## gallium interstitial in amorphous W2C, starting positions at the largest voids, after relaxation, mean over sites
PBEsol on r²SCAN geometries results
remark: the same calculation in r2SCAN missed its lab check; a learned potential made the glass; other atoms move most in some hops; single hops understate the barrier to diffusion
minimum migration energy for one hop: 2.38 eV

## magnesium interstitial in amorphous Ru70Ta30, starting positions at the largest voids, after relaxation, mean over sites
PBEsol on r²SCAN geometries results
remark: the same calculation in r2SCAN missed its lab check; a learned potential made the glass; other atoms move most in some hops; some hops don't start from their lowest state; single hops understate the barrier to diffusion
minimum migration energy for one hop: 1.88 eV

## indium interstitial in amorphous Ta40W35Si25, starting positions at the largest voids, after relaxation, mean over sites
r²SCAN results
remark: this method missed its lab check; a learned potential made the glass; some hops end in hardly any well; single hops understate the barrier to diffusion
minimum migration energy for one hop: 1.64 eV

## rhenium interstitial in amorphous Ti35Al15N50, starting positions at the largest voids, after relaxation, mean over sites
r²SCAN results
remark: this method missed its lab check; a learned potential made the glass; single hops understate the barrier to diffusion
minimum migration energy for one hop: 1.78 eV
transition-state solution energy for the easiest hop, relative to bulk rhenium: 4.00 eV

## magnesium interstitial in amorphous Ti35Al15N50, starting positions at the largest voids, after relaxation, mean over sites
PBEsol on r²SCAN geometries results
remark: the same calculation in r2SCAN missed its lab check; a learned potential made the glass; single hops understate the barrier to diffusion
minimum migration energy for one hop: 1.48 eV

## yttrium interstitial in amorphous Ru46W28N26, starting positions at the largest voids, after relaxation, mean over sites
r²SCAN results
remark: this method missed its lab check; a learned potential made the glass; the glass settled further at some sites; single hops understate the barrier to diffusion
minimum migration energy for one hop: 1.62 eV

## an extra Na atom in amorphous Ru70Ta30, relaxed from the largest voids, mean over sites
r²SCAN results
remark: this method missed its lab check; a learned potential made the glass; some hops end in hardly any well; a lower path may be missing; single hops understate the barrier to diffusion
minimum migration energy for one hop: 1.75 eV

## an extra Ge atom in amorphous W39Si23N38, relaxed from the largest voids, mean over sites
PBEsol on r²SCAN geometries results
remark: the same calculation in r2SCAN missed its lab check; a learned potential made the glass; the glass settled further at some sites; single hops understate the barrier to diffusion
minimum migration energy for one hop: 1.37 eV
transition-state solution energy for the easiest hop, relative to bulk germanium: 1.90 eV